Computed values

Within HSE06 ΔSCF on r²SCAN+rVV10 geometries, a surface Ti atom (bonded to 5 O, and to Cl of the adsorbate; 0.8 Å below the adsorbate-free surface's top heavy atom; one of 3 alike) beside intact adsorbed TiCl4 on bare anatase TiO2(101) (coverage 0.86 per nm²) (remark: its lab check passed, but had no case like this; its calibration, in a metal, may not carry over; less sure, as electrons probably drifted into a level that the hole pulls down; less sure for a transition metal in a compound) is found to have a binding energy E<sub>b</sub> of the titanium 2p3/2 level with respect to the vacuum level of the surface without adsorbates (calibrated to one measured line) of 463.65 eV.
Within PBEsol ΔSCF on r²SCAN+rVV10 geometries, a Ti atom (in C9H21O3Ti; bonded to 3 O, and to N of the surface) of the adsorbed product of the step Ti(OiPr)4 → Ti(OiPr)3* + OiPr* on bare (100) face of TiN (coverage 0.86 per nm²) (remark: its lab check passed, but had no case like this; not fully relaxed in its magnetic state; its calibration, in a metal, may not carry over; the product may have lower forms; less sure for a transition metal in a compound) is found to have an E<sub>B</sub>(Ti 2p3/2) (E<sub>F</sub> = 0, calibrated to one experimental line) of 454.80 eV.